Simulation summary

With GGA-PBEsol, we obtain for a single Ru adatom at an Si-decorated B step of Ru(0001) (triangular microfacet, Si in every third edge site) (remark: functionals disagree on its spin; the added element's arrangement is assumed) a step attachment energy at the ascending step edge, relative to the terrace (negative if bound to the step) of -0.505 eV.

Calculations on a single Rh adatom at an A step (with a square microfacet) of Cu(111) with r2SCAN+rVV10 (remark: the adatom is metastable, as it's lower once it enters or rearranges the surface) yield a step attachment energy at the ascending step edge, relative to the terrace (negative if bound to the step) of -1.164 eV.